DFT results

At the HSE06 level, As2 O5 [P41212, tetragonal] shows a calculated Eg of 3.66 eV. At the HSE06 level, intermetallic LiCuGa [P63/mmc, hexagonal] shows a calculated Eg of 0.00 eV. According to HSE06, GdInO3 (gadolinium indium oxide) [P63cm, hexagonal] has a calculated Eg of 3.47 eV. At the HSE06+D3 level, Pb2Bi2Se5 (lead bismuth selenide) [P-3m1, trigonal] shows a calculated Eg of 0.71 eV. At the an optimally tuned hybrid with spin-orbit coupling level, BaZnO2 (barium zinc oxide) [P3121, trigonal] shows a calculated Eg of 4.65 eV. At the HSE06 level, As1 In1 Te1 [Pnma, orthorhombic] shows a calculated Eg of 0.72 eV. According to r2SCAN, intermetallic Pd5AuIn3 [P63/mcm, hexagonal] has a calculated Eg of 0.00 eV. According to HSE06, Gd8Nb7VO32 [C2] has a calculated Eg of 4.58 eV. At the HSE06 level, CaLa2TiO6 (calcium lanthanum titanium oxide) [P21/c, monoclinic] shows a calculated Eg of 5.02 eV. At the HSE06 level, Ca2Hf7O16 [R-3] shows a calculated Eg of 6.00 eV. At the G0W0 with spin-orbit coupling level, Al1 Cd1 S1 Sb1 [Pca21, orthorhombic] shows a calculated Eg of 2.04 eV. At the HSE06 level, ordered In0.875Al0.125P [F-43m, cubic] shows a calculated Eg of 1.71 eV.